First-principles data

[RPBE//rev-vdW-DF2] CH3NCH2 adsorbed on Al-terminated Ni2Al3(10-11) (remark: the same calculation in rev-vdW-DF2 missed its lab check on binding energies): Gibbs adsorption energy within the harmonic approximation at 200 °C and 10 Pa = -0.39 eV, Gibbs adsorption energy within the harmonic approximation at 300 °C and 10 Pa = -0.12 eV, Gibbs adsorption energy within the harmonic approximation at 400 °C and 10 Pa = 0.16 eV
[binary-encounter-Bethe (BEB) theory on G0W0 levels//ωB97X-D3(BJ)] gaseous AgCl(N2), name: chloro(dinitrogen)silver (remark: not checked against measurements): total ionisation cross section σ_ion for 10 eV electrons = 0.0504 Å², total ionisation cross section σ_ion for 12 eV electrons = 0.852 Å², total ionisation cross section σ_ion for 15 eV electrons = 2.36 Å², total ionisation cross section σ_ion for 20 eV electrons = 4.78 Å², total ionisation cross section σ_ion for 30 eV electrons = 8.40 Å², total ionisation cross section σ_ion for 50 eV electrons = 11.4 Å²